Simulation summary

When MoO2Br2 adsorbed on Si-terminated Mo3Si(110) precovered with 7.4 Br per nm² (1.35 nm² surface supercell) is calculated with rev-vdW-DF2, the largest Mo-Br bond length inside the adsorbate is 2.41 angstrom and the d_Mo–O of the adsorbed species is 1.69 angstrom.